DFT results

We ran ωB97M-V//ωB97X-D3(BJ) on the gas-phase dissociative ionization e⁻ + ZnEt(CF3) → Zn(CF3) + C2H5⁺ + 2 e⁻ (remark: not checked against measurements) and found that its thermochemical threshold energy at 0 K is 10.91 eV.

When an O atom (bonded to 1 Ga and 3 Zn; 3.48 Å from the defect) at interstitial H (charge +1; as a hydroxyl; nearest metals Ga at 2.6 Å, In at 2.8 Å, Ga at 2.9 Å, Zn at 3.0 Å and Zn at 3.4 Å) in low-density amorphous InGaZnO4 (4.75 g/cm³) is calculated with r²SCAN (remark: such values missed their lab check; a learned potential made the glass), the quadrupole coupling C_Q of ¹⁷O is -1.60 MHz and the field-gradient asymmetry η is 0.72.

We ran PBE0-D3(BJ) on r²SCAN+rVV10 geometries on one CO2 molecule in amorphous SiO2 (remark: not checked against measurements; a learned potential made the glass) and found that its solution energy at the lowest site (from the free gas, negative if bound, median over 5 cells) is -0.42 eV.

We ran r²SCAN+rVV10 on one Ar atom on free-standing graphene with a divacancy whose 4 rim atoms are replaced by O (translocation transition state) and found that its distance from the sheet's mid-plane is 0.00 Å, its lateral distance from the defect's centre is 0.02 Å, its Bader charge of Ar is 0.01 e, its shortest distance from the guest Ar to the sheet's O is 2.36 Å, its shortest distance from the guest Ar to the sheet's C is 2.70 Å and its widening of the opening (mean in-plane move of the nearest atoms away from the guest) is 0.15 Å.

When the dissociation of MoO(NH2)Cl2* into MoOCl2* and NH2* on Mo/N-terminated β-Mo2N(001) is calculated with rev-vdW-DF2 (remark: this method puts whole depositions too far uphill), the reaction energy (each species adsorbed separately) is 0.83 eV.

We ran rev-vdW-DF2 on adsorbed layer of Al atoms on Mo(111) (surface cell area 1.2 nm²) and found that its work function (8.3 per nm²) is 4.53 eV, its mean Bader charge per adsorbate (8.3 per nm²) is 0.39 e, its work function (11.6 per nm²) is 4.54 eV, its mean Bader charge per adsorbate (11.6 per nm²) is 0.36 e, its work function (14.1 per nm²) is 4.64 eV and its mean Bader charge per adsorbate (14.1 per nm²) is 0.34 e.

When an O atom (bonded to 2 In and 1 Zn; 3.42 Å from the defect) at interstitial H (charge +1; as a hydroxyl; nearest metals Zn at 2.5 Å, Zn at 2.6 Å, Zn at 2.6 Å, Zn at 2.7 Å and Zn at 2.7 Å) in amorphous indium-zinc oxide (1:1 In:Zn) is calculated with HSE06 on r²SCAN geometries (remark: such values missed their lab check; a learned potential made the glass; the structure isn't a minimum in HSE06; includes a lasting rearrangement of the glass), the quadrupole coupling C_Q of ¹⁷O is 4.65 MHz.

We ran GGA-PBEsol on Ge on Si's site in fluorite-type CoSi2 [Fm-3m] (remark: not checked against measurements) and found that its relaxation volume is 2.7 Å³, its slope of the formation energy with tensile biaxial strain in the (001) plane is -25 meV/% and its slope of the formation energy with tensile strain under uniaxial stress along [100] is -8 meV/%.

We ran a collision-limit estimate on r²SCAN-D4//PBE0-D3(BJ) on the gas-phase reaction [ScF3]2 → 2 ScF3 (remark: not checked against measurements) and found that its log10 of an upper bound on the high-pressure rate constant in s⁻¹ (200 °C) is -7.9, its log10 of an upper bound on the high-pressure rate constant in s⁻¹ (300 °C) is -3.3 and its log10 of an upper bound on the high-pressure rate constant in s⁻¹ (400 °C) is -0.1.

When detachment of acac from SiH2 in SiH2OC(CH3)(CHC(CH3)(O))* on Ir(211), with both fragments remaining adsorbed (acac: acetylacetonate) is calculated with optB88-vdW//rev-vdW-DF2 (remark: the same calculation in rev-vdW-DF2 missed its lab check; a pose with a barely broken bond is lower; the saddle has no imaginary mode on a rigid slab; the barrier may be too low, as DFT didn't follow the whole path), the activation barrier from the adsorbed reactant is 0.74 eV.

We ran PBEsol + Boltzmann transport with a constant mean free path on cubic V3Zn2N [P4132, cubic] (geometry optimized at the r²SCAN level) (remark: not checked against measurements) and found that its transverse orbital magnetoresistance Δρ/ρ (averaged over three axes, with field times mean free path at 100 T nm) is 3.5 %, its transverse orbital magnetoresistance Δρ/ρ (averaged over three axes, with field times mean free path at 1000 T nm) is 99 %, its longitudinal orbital magnetoresistance Δρ/ρ (averaged over three axes, with field times mean free path at 100 T nm) is 2.1 % and its longitudinal orbital magnetoresistance Δρ/ρ (averaged over three axes, with field times mean free path at 1000 T nm) is 34 %.

When Ga/Cl co-substituted anatase TiO2 with 1 Ga on the Ti sublattice and 1 Cl on the O sublattice per 16 f.u. (lowest-energy configuration found, zero stress, space group P1, axes of the ideal anatase cell with a ≤ b) is calculated with r²SCAN+rVV10 (remark: not checked against measurements; includes local shifts around the defects), the mean polar displacement of Ti along a is 0.024 Å, the mean polar displacement of Ti along b is 0.031 Å and the mean polar displacement of Ti along c is 0.021 Å.

When BCl3 on the 2×1 Ge(100) surface, each dimer half OH- and half H-terminated, with the OH ends all on one side of the row (undissociated, 0.78 molecules/nm²) is calculated with r²SCAN+rVV10 (remark: at best metastable, as a reacted form is lower in r2SCAN+rVV10), the deformation energy of the surface is 0.43 eV, the deformation energy of the adsorbate is 1.41 eV, the interaction energy of the deformed adsorbate and surface is -3.29 eV, the nonlocal dispersion term of the adsorption energy is -0.34 eV, the zero-point energy change on adsorption is 0.02 eV and the highest harmonic wavenumber of the adsorbate is 998 cm-1.

When an O atom (bonded to 1 In, 1 Ga and 2 Zn; 3.38 Å from the defect) at interstitial H (charge +1; as a hydroxyl; nearest metals Ga at 2.4 Å, In at 2.6 Å, In at 2.6 Å, Zn at 2.7 Å and Zn at 2.9 Å) in amorphous In-Ga-Zn oxide (In:Ga:Zn = 1:3:6) is calculated with r²SCAN (remark: not checked against measurements; a learned potential made the glass; without the cell's charged background, about 0.2 eV higher per unit of positive charge; with the core hole its sign may differ), the initial-state O 1s binding-energy shift (relative to its element's mean in the defect-free film) is 0.13 eV and the initial-state O 1s binding-energy shift (relative to the same atom without the defect) is 0.13 eV.

When a free-standing (111) film of 8 cation layers cut from polar orthorhombic (Pca21) ZrO2 (polar axis c, in-plane lattice relaxed, with areas as cut, bare) is calculated with r²SCAN+rVV10 (remark: not checked against measurements; the k-mesh can miss a band edge), the ionisation energy (polarization's positive face) is 4.52 eV, the ionisation energy (polarization's negative face) is 7.22 eV, the electron affinity (polarization's positive face) is 2.83 eV, the electron affinity (polarization's negative face) is 5.54 eV and the calculated band gap (counting any surface states) is 1.69 eV.

We ran ωB97M-V//ωB97X-D3(BJ) on gas-phase cleavage of the parent ion CuCl(PH3)⁺ into the fragment ion Cu(PH3)⁺ and atomic Cl (remark: not checked against measurements; the double hybrid and the other functionals disagree) and found that its dissociation energy at 0 K is 1.49 eV.

When a Ge atom (bonded to 1 H at 1.50 Å, 1 O at 1.80 Å and 2 Ge at 2.47 to 2.49 Å; 0.3 Å into the Ge from the interface) in a stack of Al2O3 on Ge(001) is calculated with PBEsol ΔSCF on HSE06 geometries (remark: atoms' shifts narrowly missed their lab check; one small model of the interface), the core-level Ge 2p binding-energy shift (relative to the mean line inside the Ge) is 0.26 eV, the initial-state part of the Ge 2p shift (relative to the mean line inside the Ge) is -0.18 eV and the final-state (screening) part of the Ge 2p shift (relative to the mean line inside the Ge) is 0.44 eV.

When gaseous Hdmpd (name: 2,4-dimethyl-1,3-pentadiene) is calculated with binary-encounter-Bethe (BEB) theory on Hartree-Fock orbitals with an ωB97M-V threshold (remark: not checked against measurements), the total electron-impact ionization cross section at 10 eV is 0.367 Å², the total electron-impact ionization cross section at 12 eV is 0.997 Å², the total electron-impact ionization cross section at 15 eV is 2.28 Å², the total electron-impact ionization cross section at 20 eV is 5.95 Å², the total electron-impact ionization cross section at 30 eV is 11.6 Å² and the total electron-impact ionization cross section at 50 eV is 16.3 Å².

We ran harmonic transition-state theory on r²SCAN+rVV10//rev-vdW-DF2 on bond scission in HCN* giving CH* + N* on Si-terminated tetragonal MoSi2(112) after adsorption of an additional 16.9 Si atoms nm⁻² (surface cell area 1.24 nm²) (remark: the same calculation in rev-vdW-DF2 missed its lab check on clean surfaces' barriers; the layer has a lower arrangement that the search missed; the barrier may be too high, as the path starts above the reactants' lowest state; the surface itself rearranges; counts from the reactant's rearranged layer; the top may be too high, as its layer is in a higher form than the reactant's) and found that its log10 of the reaction probability per collision from the gas (300 °C) is 0.0.

We ran r²SCAN on cubic magnesium oxide [Fm-3m, cubic] (stretched along [110], otherwise unconstrained) and found that its volume change (at 15% tensile strain) is 10.9 %.

We ran r²SCAN+rVV10//rev-vdW-DF2 on the reaction RuCl(CO)2* → Ru(CO)2* + Cl* on Al-terminated RuAl(100) (remark: the same calculation in rev-vdW-DF2 missed its lab check) and found that its activation barrier from the adsorbed reactant is 0.27 eV.

When tetragonal Ta2OsB2 [P4/mnc, tetragonal] (geometry optimized at the r²SCAN level) is calculated with PBEsol + Boltzmann transport with a constant relaxation time (remark: the same calculation in r2SCAN missed its lab check on Hall coefficients for a constant mean free path; the mean Hall coefficient's sign depends on the scattering that is assumed), the ordinary weak-field Hall coefficient at 295 K (negative if electron-like) (field along a) is 2.53 ×10⁻¹⁰ m³/C, the ordinary weak-field Hall coefficient at 295 K (negative if electron-like) (field along c) is -7.31 ×10⁻¹⁰ m³/C and the ordinary weak-field Hall coefficient at 295 K (negative if electron-like) (averaged over directions) is -0.752 ×10⁻¹⁰ m³/C.

When AlN in the NaCl (B1) structure containing 25% zinc and 12.5% vanadium on the metal sites (zero external stress, random alloy modelled by one Al30Zn12V6N48 SQS) is calculated with GGA-PBEsol (remark: the same calculation in r2SCAN+rVV10 missed its lab check), the energy relative to the wurtzite phase is 265.1 meV per formula unit.

We ran rev-vdW-DF2 on N2H4 adsorbed on Cu(111) (remark: this method missed its lab check) and found that its adsorption energy (negative if bound) is -0.80 eV and its formation energy (against NH3(g) and H2(g)) is 1.09 eV.

When the reaction AlH2(AsH3)(g) → AlH(AsH3)(g) + H(g) is calculated with B2GP-PLYP-D3(BJ)//ωB97X-D3(BJ) (remark: not checked against measurements), the bond dissociation energy at 0 K is 2.29 eV.

We ran PBEsol ΔSCF on r²SCAN+rVV10 geometries on a surface Ti atom (bonded to 5 N, and to C of the adsorbate; 0.1 Å below the adsorbate-free surface's top heavy atom) beside intact adsorbed AlMe2Cl on clean (100) surface of TiN (0.86 nm⁻² coverage) (remark: its lab check passed, but had no case like this) and found that its core-level Ti 2p3/2 binding-energy shift (relative to the substrate's own line) is 0.04 eV.

When the dissociative attachment process e + RhFCl → F⁻ + RhCl in the gas phase is calculated with ωB97M-V//ωB97X-D3(BJ) (remark: not checked against measurements), the thermochemical threshold energy at 0 K is 0.59 eV.

When SiH3SiH2SiH2* → SiH2SiH2* + SiH3* on Si-terminated RhSi(011) (MnP-type, b < a < c) is calculated with RPBE//rev-vdW-DF2, the activation barrier from the adsorbed reactant is 0.67 eV.

We ran r²SCAN+rVV10 on (2,4-dimethylpentadienyl)(ethylcyclopentadienyl)ruthenium adsorbed on Co(0001), with a full layer of H in fcc hollows (undissociated, 1.19 molecules/nm²) (remark: not checked against measurements) and found that its adsorption energy (negative if bound) is -0.97 eV.

We ran ωB97X-D3(BJ) on the product complex of the gas-phase reaction Ru(EtCp)2 + SiH(NH2)3 → RuH(EtCp) + Si(NH2)3(cyclo[C(CH2CH3)CHCHCHCH]) (singlet; second reactant: a molecular model of a hydride on nitride; surface modeled: silicon nitride) and found that its Si-C distance (bond that the reaction forms) is 1.90 Å and its Si-C Mayer bond order (bond that the reaction forms) is 0.91.

We ran r²SCAN+rVV10 on HfCl4 adsorbed on bare Rh(111) (coverage 1.01 per nm², intact) and found that its deformation energy of the surface is 0.17 eV, its deformation energy of the adsorbate is 2.77 eV, its interaction energy of the deformed adsorbate and surface is -5.63 eV, its nonlocal dispersion term of the adsorption energy is -0.80 eV, its zero-point energy change on adsorption is 0.01 eV and its highest harmonic wavenumber of the adsorbate is 355 cm-1.

When an isolated Be⁰–Hf⁰ atom pair (lowest state found, V(r)/(Z_1Z_2e²/4πε_0r)) is calculated with scalar-relativistic r²SCAN (remark: not checked against measurements; lacks spin-orbit coupling, which matters here), the screening function (0.7 Å apart) is 0.0262, the screening function (0.8 Å apart) is 0.0184, the screening function (0.9 Å apart) is 0.0127, the screening function (1 Å apart) is 0.00878, the screening function (1.1 Å apart) is 0.00606 and the screening function (1.2 Å apart) is 0.00423.